DFT results

compound & space group & functional & first-neighbor distance r(Mn–Cl) [angstrom] & first-neighbor distance r(Np–Cl) [angstrom] \\
\hline
monoclinic MnNp$_2$Cl$_8$ & C2/m & r²SCAN+U+rVV10 & 2.53 & 2.72 \\